DFT results

Q: What does r²SCAN give for V_Ca (q = 0) in CaSn3Te4 [I-43m] (Ca-rich)?
A: The formation energy is 3.99 eV.